Computed values

We ran GGA-PBEsol on a CuInP₂Se₆ monolayer with the CuInP₂S₆ prototype structure (at +2% biaxial strain, in a form with the mobile ion in the middle plane, moved towards the other metal, on the polar form's lattice) (remark: not checked against measurements) and found that its relative energy (polar phase taken as zero) is 64.82 meV per 10-atom cell.
When Te on O's site in monoclinic ZrO2 (P21/c) (charge -1, spin 1/2, on the O site with 3 Zr at a mean 2.09 Å, about C1 symmetry, nucleus: O with 4 Zr at 2.14 to 2.23 Å, 2.14 Å from the atom with the most spin) is calculated with PBEsol on HSE06 geometries, the isotropic ¹⁷O HFCC is 2.04 MHz, the ¹⁷O anisotropic hfi parameter (A∥ − a)/2 is -2.68 MHz, the oxygen-17 quadrupole coupling constant (QCC) is -0.89 MHz and the spin-up minus spin-down electron count in the atom's Voronoi cell is 0.035 electrons.
When one impact of a neutral 50 eV Kr atom on HfO₂(1̄11) (monoclinic, clean surface) (along the surface normal, aiming point 0.1 Å from the uppermost Hf atom, trajectory missing O at the top by 1.69 Å and Hf 0.9 Å below the top by 0.10 Å, 0 K slab, depth d > 0 below the host's highest atom, d < 0 above it) is calculated with r2SCAN molecular dynamics (remark: one trajectory, not a mean), the instantaneous depth of the bombarding particle 1.2 fs into the trajectory is -3.62 Å, the instantaneous depth of the bombarding particle 7.3 fs into the trajectory is -2.97 Å, the instantaneous depth of the bombarding particle 13.3 fs into the trajectory is -2.32 Å, the instantaneous depth of the bombarding particle 19.4 fs into the trajectory is -1.67 Å, the instantaneous depth of the bombarding particle 25.7 fs into the trajectory is -1.03 Å and the instantaneous depth of the bombarding particle 33.2 fs into the trajectory is -0.50 Å.
We ran r²SCAN on B on Si's site next to C on Si's site in 4H-SiC (P63mc) (4H polytype, charge +1, on the Si site with 4 C at 1.88 to 1.89 Å) (remark: such values missed their lab check; the frozen core may make Si's shifts 10 to 20% too large) and found that its initial-state Si 2p core-level binding energy shift relative to the pristine crystal for an atom 4.4 Å from the defect center is 0.36 eV.
When an I atom (bonded to 3 Rh of the surface) of reacted HI (split into I (on Rh) and H (on Rh)) on bare Rh(111) slab (areal coverage of 1.01 per square nanometer) is calculated with r2SCAN on r2SCAN+rVV10 geometries (remark: other products may be lower), the Bader charge on I in the ground state is -0.03 e, the Bader charge on I in the core-hole state, including the charge of the hole is 0.12 e and the adsorbate Bader electron gain in the core-hole state (overstates charge transfer) is 0.85.
We ran r²SCAN on a Si vacancy with added H near the interface of HfO2/SiO2 on Si(001) (3.0 Å into the Si from interface 1, the upper (001) face of Si against SiO2) (remark: one site in one model; the same calculation in HSE06 missed its lab check) and found that its energy of the +1/0 charge transition level above the valence-band maximum of silicon is 0.02 eV and its energy of the 0/-1 charge transition level above the valence-band maximum of silicon is 0.53 eV.
We ran binary-encounter-Bethe (BEB) theory on G0W0 levels//ωB97X-D3(BJ) on gaseous HfCl2(OH) (name: dichloro(hydroxo)hafnium) (remark: not checked against measurements) and found that its rate coefficient for ionization by electron impact (Maxwell–Boltzmann distribution, k_BT_e = 2 eV) is 5.5e-16 m³/s, its rate coefficient for ionization by electron impact (Maxwell–Boltzmann distribution, k_BT_e = 3 eV) is 3.7e-15 m³/s, its rate coefficient for ionization by electron impact (Maxwell–Boltzmann distribution, k_BT_e = 5 eV) is 2.1e-14 m³/s and its rate coefficient for ionization by electron impact (Maxwell–Boltzmann distribution, k_BT_e = 10 eV) is 1e-13 m³/s.
We ran r2SCAN+rVV10 on rescaled r2SCAN geometries on Br trapped at a vacancy in W (Pm-3n) (the lowest of the inequivalent W sites, vacancies in equilibrium, under 1 bar of Br2, if no compound forms) (remark: not checked against measurements) and found that its log₁₀ ceq (dissolved Br atoms per host atom, T = 100 °C) is -71.4, its log₁₀ ceq (dissolved Br atoms per host atom, T = 400 °C) is -41.5 and its log₁₀ ceq (dissolved Br atoms per host atom, T = 800 °C) is -27.5.